DFT results

At the r2SCAN+U level, monoclinic Ba2CuCr2F14 [C2/c] shows a distance to the next valence band of its spin of 0.00 eV and a distance to the valence top of the other spin of 0.59 eV.
At the r2SCAN+U+rVV10 level, cubic Fr2NaMoBr6 [Fm-3m] shows a distance to the next valence band of its spin of 0.10 eV.
According to r2SCAN meta-GGA, monoclinic Y5Ir2O12 [C2/m] has a distance to the next valence band of its spin of 0.34 eV.
At the r2SCAN+rVV10 level, orthorhombic GdAsTe [Pnma] shows a distance to the next valence band of its spin of 0.00 eV.
According to r2SCAN+U, MnTiSnO6 [P42nm] has a distance to the next valence band of its spin of 0.32 eV.
According to r2SCAN+U, triclinic Ba2MgMo4O10(SeO3)4 [P1] has a distance to the next valence band of its spin of 0.20 eV and a distance to the valence top of the other spin of 1.77 eV.
At the r2SCAN+rVV10 level, cubic Cs2NaCuCl6 [Fm-3m] shows a distance to the next valence band of its spin of 0.00 eV.
At the r2SCAN meta-GGA level, orthorhombic BaCu3O4 [Cmmm] shows a distance to the next valence band of its spin of 0.67 eV.
At the r2SCAN+U level, trirutile Ta2VO6 shows a distance to the next valence band of its spin of 0.00 eV.
At the r2SCAN+U level, trigonal SrMgCoF6 [P-31c] shows a distance to the next valence band of its spin of 0.00 eV and a distance to the valence top of the other spin of 0.89 eV.
At the r2SCAN+rVV10 level, monoclinic K2NaNpBr6 [P21/c] shows a distance to the next valence band of its spin of 0.00 eV and a distance to the valence top of the other spin of 2.21 eV.
According to r2SCAN+U, Ba5Sm8Mn4O21 [I4/m] has a distance to the next valence band of its spin of 0.00 eV.